| Formula | Space group | System | Method | Result |
|---|---|---|---|---|
| RbLiBr₂ | Immm | - | DFT (r2SCAN) | lattice parameter a 4.303 angstrom; unit-cell edge length b 7.526 angstrom; c lattice constant 15.58 angstrom |
| Ti₃Te₅ | P1̄ | - | DFT (r2SCAN) | lattice parameter a 6.739 angstrom; unit-cell edge length b 7.543 angstrom; c lattice constant 9.316 angstrom |
| In₅Ga₂AsSb₆ | Cm | Sn at the Sb position (SnSb) (site 4 of 6), dopant: Sn, 16.7% | DFT (r2SCAN) | lattice parameter a 19.84 angstrom; unit-cell edge length b 4.433 angstrom; c lattice constant 11.08 angstrom; relative change in volume per atom -0.208 % |
| Au₇AgSn₂Sb₂ | C2/m | - | DFT (PBEsol) | lattice parameter a 5.702 angstrom; unit-cell edge length b 5.705 angstrom; c lattice constant 16.54 angstrom |
| ZrRuAl | P31m | - | DFT (r2SCAN) | lattice parameter a 7.301 angstrom; c lattice constant 3.309 angstrom |
| akimotoite (magnesium metasilicate) | R3̄ | Au at the Si position (AuSi), dopant: Au, 25% | hybrid DFT (HSE06) | lattice parameter a 4.861 angstrom; c lattice constant 13.67 angstrom; mean dopant–neighbour distance over the 6 closest atoms 2.037 angstrom; relative change in volume per atom 7.321 % |
| Nb3Au2 | I4/mmm | Co substituting for Au, 25% Co | DFT (r2SCAN) | lattice parameter a 3.347 angstrom; c lattice constant 15.27 angstrom; mean dopant–neighbour distance over the 14 closest atoms 2.987 angstrom; relative change in volume per atom -3.276 % |
| CrIr₃ | P6₃/mmc | - | DFT (r2SCAN) | lattice parameter a 5.411 angstrom; c lattice constant 4.314 angstrom; mass density 19.08 g cm⁻³; ⟨dNN⟩ 2.656 angstrom; mean interatomic distance between chromium and its 12 nearest neighbouring atoms 2.681 angstrom |
| Nb₈Sn | I4/mmm | - | DFT (r2SCAN) | lattice parameter a 9.893 angstrom; c lattice constant 3.388 angstrom; mass density 8.633 g cm⁻³; ⟨dNN⟩ 2.841 angstrom; mean interatomic distance between niobium and its 14 nearest neighbouring atoms 3.070 angstrom |
| SrIrGaO6 | P312 | Zn substituting for Ga, 1 in 6 | DFT (r2SCAN) | lattice parameter a 5.159 angstrom; c lattice constant 5.342 angstrom; mean dopant–neighbour distance over the 6 closest atoms 2.050 angstrom; relative change in volume per atom 0.269 % |
| TiNb₂AlC₃ | R3m | vanadium at the Nb position (6-fold site), 1/8 substitution | DFT (r2SCAN) | lattice parameter a 3.115 angstrom; c lattice constant 29.31 angstrom; mean dopant–neighbour distance over the 6 closest atoms 2.177 angstrom; relative change in volume per atom -1.401 % |
| MgZn₅SeTe₅ | P3m1 | - | DFT (PBEsol) | lattice parameter a 4.279 angstrom; c lattice constant 20.94 angstrom |